2×1-reconstructed Ge(100) slab with both atoms of every dimer singly H-terminated, surface Ge atom (bonded to 3 Ge, and to Si of the adsorbate; 0.1 Å above the adsorbate-free surface's top heavy atom) beside the adsorbed product of the step Ge-H* + SiH(NMe2)3 → Ge-SiH(NMe2)2* + HNMe2, at a coverage of 0.78/nm² | r2SCAN+rVV10 (remark: the product may have lower forms) | shortest bond length Ge-Ge: 2.45 Å | longest bond length Ge-Ge: 2.51 Å | bond length Ge-Si (to the adsorbate): 2.39 Å